{"formula": "CoGeOSe", "sg": "Pca21, no. 29", "xc": "DFT-r2SCAN", "ΔE_f [eV atom⁻¹]": -0.63}
{"formula": "PtHfCa", "sg": "P4/nmm, no. 129", "xc": "DFT-r2SCAN", "ΔE_f [eV atom⁻¹]": -0.84}
{"formula": "Ru2Sb3Te", "sg": "Pm", "xc": "DFT-r2SCAN", "ΔE_f [eV atom⁻¹]": -0.28}
{"formula": "RhSrGeH", "sg": "P4/nmm, no. 129", "xc": "DFT-r2SCAN", "ΔE_f [eV atom⁻¹]": -0.78}